{"formula": "cubic Na3AsSe4", "sg": "I-43m", "xc": "DFT (PBEsol)", "bulk elastic modulus [GPa]": 23}
{"formula": "cubic Ca6GeO8", "sg": "Fm-3m", "xc": "DFT (PBEsol)", "bulk elastic modulus [GPa]": 113}
{"formula": "tetragonal Ti2PtIn", "sg": "P4/mmm", "xc": "DFT (PBEsol)", "bulk elastic modulus [GPa]": 156}
{"formula": "tetragonal TaTiRu6", "sg": "P4/mmm", "xc": "PET-OMAD-S (machine-learned potential)", "bulk elastic modulus [GPa]": 268}
{"formula": "Ni4PdPt3", "sg": "I4/mmm", "xc": "DFT (PBEsol)", "bulk elastic modulus [GPa]": 241}
{"formula": "tetragonal HfSeH2", "sg": "I4mm", "xc": "DFT (PBEsol)", "bulk elastic modulus [GPa]": 97}
{"formula": "tetragonal HfTiWSn", "sg": "P4mm", "xc": "DFT (PBEsol)", "bulk elastic modulus [GPa]": 155}
{"formula": "cubic NaSrAs", "sg": "F-43m", "xc": "DFT (PBEsol)", "bulk elastic modulus [GPa]": 32}
{"formula": "CaRh2C2", "sg": "Fddd", "xc": "DFT (PBEsol)", "bulk elastic modulus [GPa]": 187}
{"formula": "GaTaO4", "sg": "Cmmm", "xc": "SevenNet-l3i5 (machine-learned potential)", "bulk elastic modulus [GPa]": 184}
{"formula": "Sc2HfAlN", "sg": "P4/mmm", "xc": "DFT (PBEsol)", "bulk elastic modulus [GPa]": 132}
{"formula": "tetragonal TiNbIr6", "sg": "P4/mmm", "xc": "PET-MAD-S 1.6 (machine-learned potential)", "bulk elastic modulus [GPa]": 272}
{"formula": "inverse Heusler Ti2CoSi", "xc": "SevenNet-l3i5 (machine-learned potential)", "bulk elastic modulus [GPa]": 140}
{"formula": "GeMoO4", "sg": "I41md", "xc": "MACE-MPA-0 (machine-learned potential)", "bulk elastic modulus [GPa]": 200}
{"formula": "orthorhombic ordered Hf0.25Zr0.75O2", "sg": "C222", "xc": "PET-MAD-S 1.6 (machine-learned potential)", "bulk elastic modulus [GPa]": 176}
{"formula": "cubic YScF6", "sg": "Fm-3m", "xc": "DFT-LDA", "bulk elastic modulus [GPa]": 95}
{"formula": "In3GaSb2As2", "sg": "Cm", "xc": "DFT (PBEsol)", "bulk elastic modulus [GPa]": 50}
{"formula": "Ir3Si", "sg": "P4/mmm", "xc": "MACE-MPA-0 (machine-learned potential)", "bulk elastic modulus [GPa]": 333}
{"formula": "orthorhombic IrPtCuAl", "sg": "Pmmm", "xc": "HSE06 hybrid DFT", "bulk elastic modulus [GPa]": 230}
{"formula": "monoclinic MgLi2SnSe3Te", "sg": "Cm", "xc": "DFT (PBEsol)", "bulk elastic modulus [GPa]": 32}
{"formula": "trigonal Ga2AlAsSb2", "sg": "P3m1", "xc": "HSE06 hybrid DFT", "bulk elastic modulus [GPa]": 58}
{"formula": "tetragonal Hf4PtPd", "sg": "P4/mmm", "xc": "HSE06 hybrid DFT", "bulk elastic modulus [GPa]": 146}
{"formula": "Ga2AlB3N2P4", "sg": "Cm", "xc": "DFT (PBEsol)", "bulk elastic modulus [GPa]": 140}
{"formula": "VNi2Zn", "sg": "P4/mmm", "xc": "PET-OMat-S (machine-learned potential)", "bulk elastic modulus [GPa]": 168}